Simulation summary

formula  symmetry  system  method  result
TiZrGeSi$_{3}$ (1 0 0) surface  #5  8.7 Å film  r²SCAN+rVV10  electronic DOS in a window of about ±0.2 eV centered on the Fermi energy 0.447 states/eV per atom
Pd$_{4}$MgBa$_{2}$Sb$_{3}$  #115  neutral Sb-on-Pd antisite (site 1 of 3), 40-atom cell  r²SCAN  electronic DOS in a window of about ±0.4 eV centered on the Fermi energy 0.407 states/eV per atom
Sc$_{2}$CF$_{2}$  #166  two-dimensional crystal, 2 layers  rev-vdW-DF2  electron affinity χ 4.18 eV
Zr$_{7}$C$_{3}$N$_{4}$  #8  -  r²SCAN+SOC  electronic DOS in a window of about ±0.4 eV centered on the Fermi energy 0.228 states/eV per atom